First-principles data

W_Sn-doped Zn2SnO4 (P4122) at 6.25% Sn-site occupancy, 7.7×10²⁰ cm⁻³, periodic array of neutral dopants, at the undoped r2SCAN lattice, no spin-orbit coupling by LAK on r²SCAN geometries (remark: not checked against measurements; dopant states pin the Fermi level, so the carrier count is an estimate) => spectral weight of the unfolded conduction band at the level corresponding to one electron per dopant 77 %, proportion of conduction-band wavefunction weight on W sites at E_F assuming one electron per dopant 10 %, CB weight on replaced host atom (undoped, at E_F for n = N_dopant) 1.4 %
ZnO (P63mc) at a doping level of 2.6×10²¹ cm⁻³ (6.25% substitution of Zn by Bi), periodic array of neutral dopants, at the undoped r2SCAN lattice, no spin-orbit coupling by LAK on r²SCAN geometries (remark: not checked against measurements) => Bloch spectral weight of the unfolded band at the Fermi level E_F 53 %, proportion of the band's wavefunction weight on Bi sites at E = E_F 17 %, wavefunction weight of the undoped band on the replaced atom at k_F 2.7 %
CdTe (space group F-43m) doped with 9.0×10²⁰ cm⁻³ Cu occupying 6.25% of the Cd sublattice, periodic array of neutral dopants, at the undoped r2SCAN+rVV10 lattice, no spin-orbit coupling by TASK on r²SCAN geometries (remark: not checked against measurements) => Bloch spectral weight of the unfolded band at the Fermi level E_F 62 %, proportion of the band's wavefunction weight on Cu sites at E = E_F 25 %, wavefunction weight of the undoped band on the replaced atom at k_F 1.1 %
c-Ge (Fd-3m) at a substitutional Cd doping level of 6.8×10²⁰ cm⁻³ (atomic fraction 1.56%), periodic array of neutral dopants, at the undoped r2SCAN lattice, no spin-orbit coupling, conduction band edge taken at L by HSE06 on r²SCAN geometries (remark: not checked against measurements; the band is ill-defined at some k-points) => Bloch spectral weight of the unfolded band at the Fermi level E_F 59 %, proportion of the band's wavefunction weight on Cd sites at E = E_F 8.9 %, wavefunction weight of the undoped band on the replaced atom at k_F 1.6 %
3C-SiC (F-43m) containing 1.5×10²¹ cm⁻³ of substitutional Se_Si (3.12% of the Si sublattice), periodic array of neutral dopants, at the undoped r2SCAN lattice, site symmetry -43m, no spin-orbit coupling by TASK on r²SCAN geometries (remark: not checked against measurements; another form is close in energy, and other methods may prefer it) => Bloch spectral weight of the unfolded band at the Fermi level E_F 55 %, proportion of the band's wavefunction weight on Se sites at E = E_F 18 %, wavefunction weight of the undoped band on the replaced atom at k_F 2.2 %